Calculated properties

zinc(II) selenide | AM05+U | electron effective mass m* 0.13 m_0; vs expt.: electron mass 0.17 m_e (cubic)